{"formula": "BeAt2", "sg": "C2/c", "xc": "PET-MAD-S 1.6+D3(BJ) (machine-learned potential)", "volume per atom [A^3/atom]": 35.8}
{"formula": "Na2PbBr4", "sg": "Cmmm", "xc": "DFT-r2SCAN", "heat of formation [eV/atom]": -1.58}
{"formula": "AcSBr", "sg": "P4/nmm", "xc": "DFT-r2SCAN", "lattice constant a [Å]": 5.127, "lattice parameter c [Å]": 7.339, "ρ_calc [g/cc]": 5.836, "average nearest-neighbor distance ⟨dNN⟩ [Å]": 3.099, "shortest bond length from S to its first coordination sphere [Å]": 2.969, "d_max from S to its first coordination shell [Å]": 2.969}
{"formula": "epsilon-Bi2O3", "sg": "Pccn", "case": "+3% biaxial strain in the (100) plane", "xc": "r²SCAN+D3(BJ)", "direction-averaged optical dielectric constant": 5.066, "static refractive index n(0) averaged over directions": 2.251, "measured": "unstrained Bi2O3 (monoclinic, P21/c): refractive index = 2.45 (at 589 nm, only one index listed)"}
{"formula": "MoInO4", "sg": "Cmmm", "xc": "DFT-HSE06", "heat of formation [eV/atom]": -1.76}
{"formula": "AuAgIn4", "sg": "P2/m", "case": "on the lattice of AuAgSn4", "xc": "optPBE-vdW", "average DOS within approximately ±0.2 eV of the Fermi level [states/eV per atom]": 0.426}
{"formula": "Mg2Pb2Se3Te", "sg": "Cm", "xc": "DFT-r2SCAN", "lattice constant a [Å]": 13.87, "cell parameter along the b axis [Å]": 4.169, "lattice parameter c [Å]": 7.589, "ρ_calc [g/cc]": 6.355, "average nearest-neighbor distance ⟨dNN⟩ [Å]": 2.796, "conventional unit cell angle β [degrees]": 99.80}
{"formula": "Cs2LiInCl6", "sg": "P-3m1", "case": "uniaxially strained by +0.75% along [1-100]", "xc": "r²SCAN+D3(BJ)-ATM", "elastic strain energy [meV atom⁻¹]": 0.139, "uniaxial stress σ (positive in tension) [GPa]": 0.208}